DFT results

crystal & symmetry & system & method & remark & substitutional energy [eV] \\
\hline
In$_2$Al$_2$N$_3$Sb & Pm, no. 6 & O incorporated on the N sublattice (site 3 of 6), 1 in 12 & DFT (PBEsol) & - & -2.45 \\
CN & Pnnm, no. 58 & Ga incorporated on the N sublattice, 1 in 24 & r²SCAN+rVV10 & - & 6.02 \\
Hg$_6$SSe$_2$Te$_3$ & P1, no. 1 & P incorporated on the Te sublattice (site 1 of 3), 1 in 9 & hybrid DFT (HSE06) & - & 1.37 \\
GaAl7As8 & Amm2 & Hg substituting for Al (site 4 of 4), 1 in 21 & hybrid DFT (HSE06) & doubtful & 2.46 \\
Ba3Zr2TaO9 & P-3m1 & Y substituting for Zr, 1 in 4 & vdW-DF3-opt2 & doubtful: it includes the strain energy of another functional's geometry & -0.63 \\
Li3N & P6/mmm & O substituting for N, 1 in 8 & LAK & doubtful: it includes the strain energy of another functional's geometry & -2.71 \\
Ga$_7$AlAs$_8$ & Cmm2, no. 35 & Ge incorporated on the As sublattice (site 1 of 4), 1 in 16 & hybrid DFT (HSE06) & doubtful & 1.75 \\
NaLi$_2$CrO$_4$ & I$\bar{4}$2m, no. 121 & Mg incorporated on the Na sublattice, 1 in 4 & AM05 & doubtful: it includes the strain energy of another functional's geometry & -0.32 \\
orthorhombic RuB$_2$ & - & Y incorporated on the Ru sublattice, 1 in 8 & TM & doubtful: it includes the strain energy of another functional's geometry & 3.07 \\
ScPd$_5$Te & P4/mmm, no. 123 & P incorporated on the Te sublattice, 1 in 4 & r²SCAN+SOC & doubtful: it includes the strain energy of another functional's geometry & -0.51 \\
SnWO$_5$ & C2, no. 5 & In incorporated on the Sn sublattice, 1 in 4 & optB86b-vdW & doubtful: it includes the strain energy of another functional's geometry & 2.26 \\
SnGeS2Se2 & P21/m & In substituting for Sn, 1 in 4 & rVV10 & - & 0.26 \\